Computed values

* NbCrSi in #189: r2SCAN d ln M/d ln V 1.84, bulk modulus B 172 GPa
* Ni5Rh2Zn in Fmmm: r2SCAN d ln M/d ln V 1.17, bulk modulus B 208 GPa
* Zr3TiMn8 in #156: r2SCAN d ln M/d ln V 1.31, bulk modulus B 83.6 GPa
* AgZn2MnSe4 in #121: r2SCAN d ln M/d ln V 0.47, bulk modulus B 58.4 GPa
* VNiZn in #59: r2SCAN d ln M/d ln V 8.69, bulk modulus B 157 GPa
* CaFePN in #129: r2SCAN d ln M/d ln V 1.01, bulk modulus B 138 GPa
* Y3NbFe8 in R3m: r2SCAN d ln M/d ln V 0.96, bulk modulus B 112 GPa
* FeNiB in Ima2: r2SCAN d ln M/d ln V 0.58, bulk modulus B 253 GPa
* Cr3GeC in #63: r2SCAN d ln M/d ln V 1.79, bulk modulus B 140 GPa
* SrRh2 in Fd-3m: r2SCAN d ln M/d ln V 1.67, bulk modulus B 118 GPa
* CeIr3 in R-3m: r2SCAN d ln M/d ln V 9.25, bulk modulus B 226 GPa
* Mn15Co4Ga in P4/mmm: r2SCAN d ln M/d ln V 0.73, bulk modulus B 100 GPa
* CrAs4 in C2/c: r2SCAN d ln M/d ln V 2.19, bulk modulus B 56.7 GPa
* Sc2Mg in Cmcm: r2SCAN d ln M/d ln V 0.66, bulk modulus B 51.6 GPa
* La3YMg4 in #123: r2SCAN d ln M/d ln V 2.74, bulk modulus B 36.1 GPa
* TiFeIr2 in #123: r2SCAN d ln M/d ln V 0.98, bulk modulus B 238 GPa